Crystal, Symmetry, lab value, Theory, Remark, Result
"HfH2 (112)/BeS (100) junction, coincidence cell 2", -, -, r2SCAN+rVV10, -, shortest distance across 1.55 Å; interface dipole -0.216 eV
"cubic CdSe (110)/AgAlTe2 (101) junction, coincidence cell 2", -, -, r2SCAN+rVV10, -, work of separation 0.406 J/m²; shortest distance across 2.39 Å; interface dipole -0.0676 eV
2D heterostructure PtSSe/ZrS2, -, -, r2SCAN+rVV10, -, binding energy 14.6 meV/Å²; spacing 3.37 Å; interface dipole -0.111 eV
In0.9375Ga0.0625As/Al0.25Ga0.75As0.0625Sb0.9375 on InP(001), -, -, HSE06+SOC, -, electron barrier from the first layer into the second 1.09 eV; hole barrier from the first layer into the second -0.577 eV; calculated first layer's gap 0.346 eV; calculated second layer's gap 0.857 eV
orthorhombic SrZrO3 (010)/CaZrO3 (010) heterostructure, -, -, r2SCAN+rVV10 with HSE06 band edges, -, valence offset (film less substrate) 0.133 eV; conduction offset (film less substrate) -0.197 eV
Fm-3m Co2FeAl(110) on Fm-3m K2Te(110), -, -, r2SCAN+rVV10, this method failed a lab check: work of separation, work of separation 0.847 J/m²
In/CdSe (0001), -, -, r2SCAN with HSE06 band edges, this method failed a lab check: a barrier's change between two contacts on one III–V crystal; this method failed a lab check: a barrier's change between two nitrides or other such compounds on Si or Ge, electron barrier -0.0873 eV; hole barrier 1.50 eV
CaO2H2 (0001)/hexagonal MoTe2 (0001) heterostructure, -, -, r2SCAN+rVV10 with HSE06 band edges, -, valence offset (film less substrate) -1.25 eV; conduction offset (film less substrate) 3.68 eV
Pt (111)/NbPd3 (112) junction, -, -, r2SCAN+rVV10, -, work of separation 4.85 J/m²; shortest distance across 2.63 Å; contact potential 0.917 eV
Mg (0001)/Ge (111) junction, -, -, r2SCAN+rVV10, -, shortest distance across 2.69 Å; interface dipole -0.829 eV
K2S (110)/c-BN (110) heterostructure, -, -, r2SCAN+rVV10 with HSE06 band edges, -, valence offset (film less substrate) 0.631 eV; conduction offset (film less substrate) -1.81 eV
"In0.5Ga0.5As0.9375Sb0.0625/In0.125Al0.625Ga0.25As0.5Sb0.5 heterojunction, coherently strained to (001)-oriented InP", -, -, HSE06+SOC, -, electron barrier from the first layer into the second 1.01 eV; hole barrier from the first layer into the second -0.0529 eV; calculated first layer's gap 0.562 eV; calculated second layer's gap 1.52 eV
PbClF (001)/InSe (0001) (P63/mmc) junction, -, -, r2SCAN+rVV10, -, work of separation 0.195 J/m²; shortest distance across 3.47 Å; interface dipole 0.0250 eV
Ta6C2N, P-31m, -, r2SCAN, -, shear modulus 161 GPa; Young's modulus 407 GPa
Pm-3m KMgF3(110) on P2/c GdTaO4(001), -, -, r2SCAN+rVV10 with HSE06 band edges, 4f levels left out, valence offset (film less substrate) -2.88 eV; conduction offset (film less substrate) 1.31 eV
zircon-type ScPO4 (100)–Cr (110) interface, -, -, r2SCAN+rVV10 with HSE06 band edges, -, electron barrier 2.05 eV
"WN (0001)/rhombohedral Al2O3 (11-23) junction, coincidence cell 3", -, -, r2SCAN+rVV10, -, shortest distance across 2.16 Å; interface dipole 2.25 eV
WTe3O12, R-3, -, a fit to the RPA's screening (on r2SCAN's bands), -, inverse range of the screening 1.40 Å⁻¹
SiO2 (001) (P41212)/tetragonal HfO2 (001) heterostructure, -, -, r2SCAN+rVV10 with HSE06 band edges, -, valence offset (film less substrate) -0.646 eV; conduction offset (film less substrate) 0.605 eV
orthorhombic perovskite-type CaSnO3 (001)–Ir (001) interface, -, -, r2SCAN+rVV10, this method failed a lab check: a work of adhesion's change between two substrates, work of separation 2.28 J/m²; work of adhesion (at most twice the metal's surface energy) 2.28 J/m²; contact angle 111 degrees
CaAg (001)/NaCl (100) junction, -, -, r2SCAN+rVV10, this method failed a lab check: work of separation, work of separation 0.354 J/m²
two-layer GeP, -, -, r2SCAN+rVV10, this method failed a lab check: normal stiffness, normal stiffness 29.5 GPa/nm
"Ge/Si heterojunction, coherently strained to (110)-oriented Si0.375Ge0.625", -, "the interface of Si with Ge: conduction band offset = 0.15 eV (in size, n-N heterojunction, current-voltage), valence band offset = 0.4 eV (Ge's edge is the higher, (111) face, thin Si overlayer on (111) Ge, probably not pseudomorphic, photoemission spectroscopy)", HSE06+SOC, -, electron barrier from the first layer into the second -0.415 eV; hole barrier from the first layer into the second 0.750 eV; calculated first layer's gap 0.602 eV; calculated second layer's gap 0.937 eV
cubic ZnS (110)/MgO (100) junction, -, -, r2SCAN+rVV10, -, work of separation 0.312 J/m²; shortest distance across 2.88 Å; interface dipole 0.228 eV